{"formula": "δ′-niobium nitride", "sg": "#194", "case": "neutral N vacancy (V(N)), 36-atom supercell, Nb-rich conditions", "xc": "r2SCAN", "formation energy [eV]": 0.57}